## MoPt intermetallic in P-6m2, No. 187
optPBE-vdW results
electronic density of states near the Fermi level (within about 0.2 eV): 0.808 states/eV per atom
mean carrier speed at the Fermi energy: 5.433 10⁵ m/s
orientationally averaged unscreened plasma frequency: 6.817 eV
free-carrier plasma energy in the ab plane: 7.010 eV
intraband plasma frequency ωp (E ∥ c): 6.413 eV
ρ × λ (directional average): 6.510 10⁻¹⁶ Ω m²

## RbPbIrH6 (rubidium lead iridium hydride) in P3m1, No. 156
RPA@r2SCAN results
enthalpy of formation: -0.09 eV/atom

## MgAu2Al intermetallic in Cm, No. 8
PET-OMAD-S (machine-learned potential) results
enthalpy of formation: -0.47 eV/atom

## Ag2NiSn intermetallic in P4/mmm, No. 123, with the lattice vectors of Cu2NiSn
DFT-PBEsol results
ρ × λ (directional average): 7.864 10⁻¹⁶ Ω m²
ρ0λ within the basal plane: 7.562 10⁻¹⁶ Ω m²
c-axis resistivity scaling figure of merit (ρ0λ): 8.547 10⁻¹⁶ Ω m²

## YScSn in P4/nmm
MACE-MPA-0 (machine-learned potential) results
compression modulus: 59 GPa

## HfScAu8Zn2 in P-1, at 4.5 GPa
HSE12s results
calculated band-gap energy: 0.00 eV

## CsNa2SbS4 in I-42m
PET-OMat-S (machine-learned potential) results
C44: 6.62 GPa
highest zone-center phonon frequency of the computed cell: 358.6 1/cm
isotropic Poisson ratio (VRH): 0.317
polycrystalline longitudinal sound velocity: 3.215 km/s
S-wave velocity of the polycrystalline material: 1.665 km/s
Debye temperature derived from elastic moduli: 176.5 K

## FrAu2CuSe2 (francium gold copper selenide) in C2/m, No. 12, -2% [010] uniaxial strain
DFT-PBEsol results
volume per atom: 30.7 Å3/atom

## I4BrCl in P1
r2SCAN+D3(BJ) results
volume per atom: 40.9 Å3/atom

## Na2PdH4 (sodium palladium hydride) in I4/mmm, No. 139
hybrid DFT (HSE06) results
calculated minimum direct energy gap: 3.484 eV

## RbIn2 in Imma
DFT (LDA) results
lowest zone-center optical phonon frequency (negative if imaginary): 54.81 1/cm

## Ga3InP2As2 in P3m1, No. 156, under 1 GPa pressure
vdW-DF2 results
remark: without LO-TO splitting
top zone-centre optical mode: 329 1/cm

## AlZnAsS in R3m, No. 160
MS-B86bl results
electron effective mass: 0.19 m0

## Mn2SiSe4 in Cmmm, No. 65
DFT-PBEsol results
compression modulus: 54 GPa

## Sc2O (scandium oxide) in P4/nmm, No. 129
hybrid DFT (HSE06) results
lowest zone-center optical phonon frequency (negative if imaginary): 175.3 1/cm

## MgZn3Se3Te in Amm2, +3% biaxial strain in the (001) plane, other dimensions held
DFT-PBEsol results
lowest zone-center optical phonon frequency (negative if imaginary): 51.66 1/cm

## CoNi2Al intermetallic in R-3m, No. 166, with the lattice vectors of CoNi2Cu
r2SCAN+rVV10 results
magnetization M: 0.68 μB per atom

## Ca2AuBi intermetallic in Fm-3m, No. 225
PET-OMat-S (machine-learned potential) results
volume per atom: 27.8 Å3/atom

## Sn2NbS3Se3 in P3m1, at 2 GPa
optB88-vdW results
volume per atom: 22.9 Å3/atom

## MgLaAgSi2 (magnesium lanthanum silver silicide) in I-4m2, No. 119
DFT-PBEsol results
electronic density of states near the Fermi level (within about 0.2 eV): 0.478 states/eV per atom
GH: 46.29 GPa
Young's modulus (Voigt–Reuss–Hill average): 117.5 GPa
C11: 147.3 GPa
C12: 45.61 GPa
C13: 62.12 GPa

## Zr2CSi in P63/mmc
hybrid DFT (HSE06) results
remark: without LO-TO splitting
top zone-centre optical mode: 573 1/cm

## Sc2Mn2Ni3Rh intermetallic in Fmmm, No. 69
DFT (LDA) results
magnetization M: 1.04 μB per atom

## CoSn in Cmcm
DFT-PBEsol results
electronic density of states near the Fermi level (within about 0.4 eV): 1.098 states/eV per atom
highest zone-center phonon frequency of the computed cell: 250.0 1/cm

## MgZrIrCo in F-43m
MACE-MPA-0 (machine-learned potential) results
lowest zone-center optical phonon frequency (negative if imaginary): 164.8 1/cm